Computed values

Within DFT (LDA), monoclinic ordered Sn$_{2.5}$Si$_{0.5}$C$_{2}$ (Cm) is found to have a density of electronic states g(E) within roughly 0.2 eV on either side of the Fermi level of 0.323 states/eV per atom.
Within DFT-PBEsol, tetragonal Ir$_{3}$RuCu$_{2}$ (P4mm) (on the lattice of Ir3NiCu2) is found to have a density of electronic states g(E) within roughly 0.2 eV on either side of the Fermi level of 0.762 states/eV per atom.